Simulation summary

At the DFT (PBEsol) level, the (11-20) surface of GeSi2C2Sn (P3m1) (3.5 Å film) shows a valence band maximum below the vacuum level of 4.75 eV.
At the DFT (PBE) level, a rhombohedral BiSb₃(112̄0) slab (R3m, #160) (film thickness 8.7 Å) shows a valence band maximum below the vacuum level of 4.10 eV.
According to PW91, a rhombohedral GaInN₂(112̄0) slab (R3m, #160) (film thickness 5.1 Å) has a valence band maximum below the vacuum level of 5.02 eV.
At the DFT (r2SCAN) level, the neutral O interstitial (Oᵢ) in monoclinic Mo₅W₃N₈ (Pm, #6) (relative to the pure elements, supercell of 32 atoms) shows a defect formation energy of 2.73 eV.
At the DFT (r2SCAN) level, ZrTiRe4 (P63mc) shows a theoretical density of 14.60 g/cc, a ⟨dNN⟩ of 2.713 angstrom, an a-axis lattice constant of 5.219 angstrom, a c of 8.524 angstrom, a mean nearest-neighbour (NN) distance of zirconium for a coordination number of 16 of 3.090 angstrom and a mean nearest-neighbour (NN) distance of titanium for a coordination number of 16 of 3.090 angstrom.
At the DFT-LDA level, the (11-20) surface of ScAlN2 (R-3m) (9.1 Å film) shows a valence band maximum below the vacuum level of 4.04 eV.
At the DFT-LDA level, a hexagonal MoZrN₂(112̄0) slab (P6̄m2, #187) (film thickness 6.0 Å) shows a vacuum work function of 3.99 eV.
According to r2SCAN+D3(BJ), Te substituting for Se (Te(Se)) (site 3 of 3) in hexagonal W₂SSe₃ (P6̄m2, #187) (1 out of 18) has an energy of substitution of 0.97 eV.
At the DFT (PBE) level, a neutral Ta interstitial in TaNbSi2C4 (P3m1) (32-atom cell) shows a density of states within about 0.4 eV of the Fermi energy of 0.294 states/eV per atom.
According to hybrid DFT (HSE06), a (11-20) film of GeTe (about 8 Å thick, with Sn for the outermost Ge) (remark: doubtful: the step to a band edge, which was taken from another method's bands, may not hold here) has a valence band maximum below the vacuum level of 4.30 eV.
According to DFT (PBE), monoclinic carborundum (Cm, #8) has a formation energy of 0.44 eV per atom. In experiments on SiC (β, cubic, F-43m), the formation enthalpy is -65.3 kJ/mol (298 K).
At the DFT (PBEsol) level, a rhombohedral Si₂CGe(112̄0) slab (R3m, #160) (film thickness 6.7 Å) shows a ⟨dNN⟩ of 2.006 angstrom, an extent of the slab's atomic coordinates along the surface normal of 6.709 angstrom and a minimum interatomic distance of 1.832 angstrom.
At the PBE+D3(BJ) level, P substituting for S (P(S)) (site 2 of 3) in trigonal WNbS₃Se (P3m1, #156) (1 out of 12) shows an a-axis lattice constant of 3.272 angstrom, a c of 12.01 angstrom, an average distance from the impurity site to the 3 nearest atoms of 2.413 angstrom and a volume change per atom of -0.292 %.
At the r2SCAN+rVV10 level, tetragonal ZrHfSi₂SeS (P4mm, #99) shows a volume of 17.6 Å3/atom.
According to rev-vdW-DF2, 3R-tungsten(IV) sulfide has an a-axis lattice constant of 3.172 angstrom, a c of 18.54 angstrom, a theoretical density of 7.643 g/cc, a ⟨dNN⟩ of 2.416 angstrom and a mean layer spacing of 6.181 angstrom. In experiments on it, a = 3.162, c = 18.5 Å (3R) and the density is 7.73 g/cm³ (3R).
At the DFT (r2SCAN) level, a neutral Be vacancy (V(Be)) in trigonal ZnBeSe₂ (P3m1, #156) (periodic cell with 36 atoms) (remark: doubtful: the moment doesn't fit the electron count, so bands are partly filled on this k-mesh) shows a total spin moment ms of the cell of 0.738 μB and a largest atomic spin magnetic moment of 0.076 μB.
According to PET-OMat-S (machine-learned potential), the (010) surface of Sc2InAlN4 (C2/m) (7.9 Å film) has a surface energy per unit area of 2.00 J m⁻².
At the DFT (r2SCAN) level, monoclinic Ge₃SiO₈ (P2/m, #10) shows a calculated energy gap of 3.17 eV.
According to MACE-MPA-0 (machine-learned potential), a body-centered cubic molybdenum(110) slab (film thickness 15.4 Å) has a surface energy per unit area of 2.76 J m⁻². Measurements on Mo (bcc, Im-3m) find a mean surface energy of 2.2 J/m².
At the DFT-LDA level, Si substituting for P (Si(P)) (site 3 of 5) in monoclinic Al₂GaIn₂P₅ (Cm, #8) (1 out of 15) (remark: doubtful: it includes the strain energy of another functional's geometry) shows an energy of substitution of 1.75 eV.
According to DFT (r2SCAN), Mo substituting for Ta (Mo(Ta)) in orthorhombic Al₂TaTi (Pmmm, #47) (1 out of 8) has a density of states within about 0.4 eV of the Fermi energy of 0.578 states/eV per atom.
At the PBE0@PBE level, a trigonal AlGa₅N₆(101̄0) slab (P31m, #157) (film thickness 4.8 Å) shows an electron affinity of 3.54 eV.
At the DFT-LDA level, orthorhombic HfZrO₄ (Pmmn, #59) shows a formation energy of -3.87 eV per atom.
According to PBE+D3(BJ), hexagonal GaInSe₂ (P6₃mc, #186) has a bulk modulus B0 of 29 GPa.